Simulation summary

| crystal | space group | case | functional | remark | result |
|---|---|---|---|---|---|
| Fe₂PtAl₃ | P4/mmm | - | DFT (r2SCAN) | - | density of states within about 0.4 eV of the Fermi level 0.727 states/eV per atom; spin polarisation near the Fermi level -12.72 %; largest spin moment on one atom 0.091 μB |
| Fr₂NaInF₆ | Fm-3m | - | DFT (PBEsol) | doubtful | hole mass (harmonic mean over directions) 1.992 m_e |
| (1 0 0) LaNi₂Si₂ surface | P4/nmm | 8.1 Å film | DFT (PBEsol) | - | density of states within about 0.2 eV of the Fermi level 0.459 states/eV per atom |
| (0 1 0) ordered W₀.₅Mo₀.₅ surface | Amm2 | 6.7 Å film | AM05 | doubtful | density of states within about 0.2 eV of the Fermi level 1.022 states/eV per atom |